Task: estimate the optB88-vdW//rev-vdW-DF2 result for the reaction Ni(dmap)2* + O* → Ni(CH3N(CH3)CH2C(CH3)O)(dmap)* + OH* on Ni(111) (dmap: 1-dimethylamino-2-propoxide) (remark: the same calculation in rev-vdW-DF2 missed its lab check).
Answer: activation energy E<sub>a</sub> (reference: reactants adsorbed separately) 1.38 eV

Q: What does optB88-vdW//rev-vdW-DF2 give for the surface reaction MoF<sub>5</sub>(ads) + BH<sub>2</sub>(ads) → MoF<sub>4</sub>(ads) + BH<sub>2</sub>F(ads) on Mo(110) (remark: the same calculation in rev-vdW-DF2 missed its lab check; the saddle is only one stage's, and another may be higher; DFT didn't follow the whole path)?
A: The activation energy E<sub>a</sub> (reference: reactants adsorbed separately) is 0.78 eV.

Q: What does rev-vdW-DF2 give for the reaction Rh(acac)* + H* → Rh* + Hacac* on Rh(111) (Hacac: acetylacetone (enol), acac: acetylacetonate) (remark: this method missed its lab check; the saddle is only one stage's, and another may be higher; DFT didn't follow the whole path)?
A: The activation energy E<sub>a</sub> (reference: reactants adsorbed separately) is 1.12 eV.

Q: What does optB88-vdW//rev-vdW-DF2 give for the surface reaction CH<sub>3</sub>C(CH)C(CH<sub>3</sub>)CHO(ads) + O(ads) → CH<sub>3</sub>C(C)C(CH<sub>3</sub>)CHO(ads) + OH(ads) on Ru(10-15) (remark: the same calculation in rev-vdW-DF2 missed its lab check)?
A: The activation energy E<sub>a</sub> (reference: reactants adsorbed separately) is 1.20 eV.

Q: What does r2SCAN+rVV10//rev-vdW-DF2 give for the reaction of adsorbed NH<sub>3</sub> with adsorbed Cl to give adsorbed NH<sub>2</sub> and HCl on the Si-terminated hexagonal MoSi<sub>2</sub>(10-11) surface (remark: the same calculation in rev-vdW-DF2 missed its lab check; the barrier may be too low, as DFT didn't follow the whole path)?
A: The activation energy E<sub>a</sub> (reference: reactants adsorbed separately) is 1.59 eV.

Task: estimate the RPBE//rev-vdW-DF2 result for the surface reaction AlH(CH3)2Cl* + RuCl3* ⟶ Ru(CH3)Cl3* + AlH(CH3)Cl* on the Al-terminated RuAl(100) slab (remark: a bond is so stretched that an adsorbate may be little more than its pieces; the barrier may be too low, as DFT didn't follow the whole path; a lower minimum lies just before the saddle).
Answer: activation energy E<sub>a</sub> (reference: reactants adsorbed separately) 0.62 eV

Q: What does RPBE//rev-vdW-DF2 give for NH<sub>3</sub>* + Cl* -> NH<sub>2</sub>* + HCl* on Al/Sc-terminated Al<sub>3</sub>Sc (111)?
A: The activation energy E<sub>a</sub> (reference: reactants adsorbed separately) is 1.57 eV.

Q: What does RPBE//rev-vdW-DF2 give for the reaction MoH2Cp2* + H* → MoH2(Cp)* + CpH* on Si-terminated Mo3Si(110) (remark: the saddle is only one stage's, and another may be higher; DFT didn't follow the whole path)?
A: The activation energy E<sub>a</sub> (reference: reactants adsorbed separately) is 0.80 eV.

Q: What does r2SCAN+rVV10//rev-vdW-DF2 give for *TaF<sub>5</sub> + *SiCl<sub>3</sub> → *TaF<sub>4</sub> + *SiCl<sub>3</sub>F on Si-terminated TaSi<sub>2</sub>(10-12) (remark: the same calculation in rev-vdW-DF2 missed its lab check; further bonds break past the saddle)?
A: The activation energy E<sub>a</sub> (reference: reactants adsorbed separately) is 0.80 eV.

Q: What does r2SCAN+rVV10//rev-vdW-DF2 give for the Al(C2H5)3* + TiI4* ⟶ Al(C2H5)3I* + TiI3* step at the Al-terminated γ-TiAl (110) slab (remark: the same calculation in rev-vdW-DF2 missed its lab check; the energy of spin polarization is rev-vdW-DF2's; an adsorbed state has a lower form, perhaps behind a barrier; a lower minimum lies just before the saddle; only an estimate, as no saddle converged; the slab's lower magnetic state isn't used; the top lies below the separated reactants or products)?
A: The activation energy E<sub>a</sub> (reference: reactants adsorbed separately) is -0.70 eV.

Task: estimate the r2SCAN+rVV10//rev-vdW-DF2 result for the surface step CuCl* + Si* → Cu* + SiCl* on the Cu(111) surface (remark: the same calculation in rev-vdW-DF2 missed its lab check; the saddle is only one stage's, and another may be higher; a lower minimum lies just before the saddle; DFT didn't follow the whole path; the top lies below the separated reactants or products).
Answer: activation energy E<sub>a</sub> (reference: reactants adsorbed separately) -0.01 eV

Q: What does r2SCAN+rVV10//rev-vdW-DF2 give for the reaction Ti(N(CH3)2)3Cp(NH)* + H* → Ti(N(CH3)2)2Cp(NH)* + HN(CH3)2* on N/Ti-terminated TiN(100) (remark: the same calculation in rev-vdW-DF2 missed its lab check; a lower path, on which other bonds change too, may exist)?
A: The activation energy E<sub>a</sub> (reference: reactants adsorbed separately) is 0.70 eV.

Task: estimate the optB88-vdW//rev-vdW-DF2 result for the reaction IrCp(CO)2* + O* → Ir(cyclo[CCHCHCHCH])(CO)2* + OH* on Ir(211) (remark: the same calculation in rev-vdW-DF2 missed its lab check; a pose with a barely broken bond is lower).
Answer: activation energy E<sub>a</sub> (reference: reactants adsorbed separately) 2.23 eV

Task: estimate the r2SCAN+rVV10//rev-vdW-DF2 result for the surface reaction SiCl* + H* → HCl* + Si* on the Si-terminated CoSi<sub>2</sub>(111) surface (remark: the same calculation in rev-vdW-DF2 missed its lab check).
Answer: activation energy E<sub>a</sub> (reference: reactants adsorbed separately) 2.30 eV

Task: estimate the rev-vdW-DF2 result for the reaction TiI4* + SiH3* → TiI3* + SiH3I* on Si-terminated C49-TiSi2(021) (axes a < c < b) (remark: this method missed its lab check; the surface itself rearranges; further bonds break past the saddle).
Answer: activation energy E<sub>a</sub> (reference: reactants adsorbed separately) 1.46 eV

Q: What does RPBE//rev-vdW-DF2 give for the surface reaction RhCl(PF3)2* + AlCl3* ⟶ Rh(PF3)2* + AlCl4* on the Al/Rh-terminated RhAl(110) slab (remark: only an estimate, as no saddle converged; further bonds break past the saddle)?
A: The activation energy E<sub>a</sub> (reference: reactants adsorbed separately) is 1.09 eV.